Formula, System, Functional, Remark, Result
the reaction Ni(dmap)2* → Ni(dmap)* + dmap* on Al/Ni-terminated NiAl(110) precovered with 21.9 Ni per nm², "1.64 nm² cell, dmap: 1-dimethylamino-2-propoxide", r2SCAN+rVV10//rev-vdW-DF2, the same calculation in rev-vdW-DF2 missed its lab check on clean surfaces' barriers; may include the slab's own magnetism; the program warned about an electronic state; the clean surface was searched harder than the layer; DFT didn't follow the whole path; it binds differently on the clean surface; the clean surface's value is doubtful, "change in transition-state energy from the clean surface, with both energies relative to the gas -1.61 eV"
an extra Cl atom in amorphous Ta4N5, "in one cell, at the most stable site, with nearby atoms Ta 2.43, Ta 2.57, Ta 2.72, Ta 3.11 Å away, without zero-point energy", RPBE on rescaled r2SCAN geometries, "not checked against measurements; a cell of the glass isn't fully settled; a most stable site has a host atom moved to another place, and a lower one may have been missed; a learned potential made the glass", solution energy per atom at the most stable site relative to Cl2 gas -0.57 eV